Calculated properties

| Compound | Space group | System | Theory | Remark | Maximum zone-center phonon frequency (no LO-TO splitting) [cm^-1] |
|---|---|---|---|---|---|
| intermetallic TiRhCu | C2/c | (010)-plane biaxial strain: +4.5% | DFT-r2SCAN | without LO-TO splitting | 265 |